rev-vdW-DF2 run on parallel bilayer of CdI2-type ZnBr2 on SnS2, strained to a common lattice, AbC AbC stacked, anion positions in capital letters, lowest plane first, strained to remove the lattice mismatch (remark: not checked against measurements) finished: calculated energy band gap = 1.52 eV
PBEsol run on Y/V co-doped orthorhombic Pbcn HfO2 with 3.12% Y and 3.12% V on the cation sites, fully relaxed, single Hf30YVO64 SQS (remark: not checked against measurements) finished: calculated energy band gap (counting any defect levels) = 2.28 eV
HSE06 on r2SCAN+rVV10 geometries run on perovskite-type CaTiO3 co-doped on the Ti sublattice with 1 Mg and 1 W per 8 formula units, most stable of the configurations tested, unstressed, P1 space group (remark: not checked against measurements) finished: calculated energy band gap = 3.35 eV
HSE06 on r2SCAN+rVV10 geometries run on tetragonal polymorph of ZrO2 (P42/nmc) with 12.5% of its cation sites taken by Y and 6.25% by W, fully relaxed, single Zr26Y4W2O64 SQS (remark: not checked against measurements; the tetragonal cell is distorted, and is tetragonal only on average) finished: calculated energy band gap (counting any defect levels) = 4.46 eV
HSE06 on r2SCAN+rVV10 geometries run on polar orthorhombic (Pca21) ZrO2 with Gd on 12.5% of the cation sites and F on 6.25% of the anion sites, stress-free, one quasi-random Zr28Gd4O60F4 cell, uniform polarization reversal through the tetragonal structure (remark: the tetragonal structure is distorted; 4f levels left out) finished: calculated energy band gap (at the transition state) = 5.59 eV
DD-PBE0 on r2SCAN+rVV10 geometries run on perovskite SrZrO3 with 1 Y for Zr and 1 F for O in 8 formula units, lowest arrangement found, stress-free, space group P1 (remark: not checked against measurements) finished: calculated energy band gap = 5.73 eV
PBEsol run on GaN (wurtzite), Mg content 25% and Mo content 8.33% of cation sites, fully relaxed, single Ga32Mg12Mo4N48 SQS (remark: the same calculation in HSE06 missed its lab check) finished: calculated energy band gap (counting any defect levels) = 0.29 eV
HSE06 on r2SCAN+rVV10 geometries run on an antiparallel bilayer of CdI2-type PbCl2 in AbC AcB stacking, sites lettered from the bottom, anions in capitals (remark: not checked against measurements) finished: calculated energy band gap = 3.94 eV
HSE06 on r2SCAN+rVV10 geometries run on polar o-ZrO2 with 6.25% of the cations replaced by Sr and 3.12% of the O sites left vacant as compensation, film orientation (111), biaxial strain -2%, one Zr30Sr2O62 SQS, switching path: uniform, via Pbcm, oxygen through the cation planes finished: calculated energy band gap (at the transition state) = 4.88 eV
HSE06 on r2SCAN+rVV10 geometries run on monoclinic P21/c ZrO2 doped with 12.5% Ti on the cation sites, coherent with the (001) plane of the polar phase at +2% biaxial strain, in its own most stable orientation, one SQS supercell (Zr28Ti4O64) (remark: not checked against measurements) finished: calculated energy band gap (counting any defect levels) = 4.64 eV
HSE06 on r2SCAN+rVV10 geometries run on polar o-HfO2 with 6.25% of the cations replaced by Gd and 1.56% of the O sites left vacant as compensation, (111)-oriented film at +3% biaxial strain, single Hf30Gd2O63 special quasirandom structure, lowest unconstrained polarization-switching path found for 32 formula units (remark: 4f levels left out) finished: calculated energy band gap (at the transition state) = 5.16 eV
PBEsol run on planar-constrained hexagonal h-AlN with 33.3% of the cations replaced by Y, in-plane lattice fixed to that of wurtzite (0001) at +1% biaxial strain, one Al32Y16N48 special quasirandom structure (remark: the same calculation in HSE06 missed its lab check) finished: calculated energy band gap (counting any defect levels) = 1.41 eV